C4H20Cl4CoN2O4 [P-1]
functional: r²SCAN+U+rVV10
calculated band gap: 3.73 eV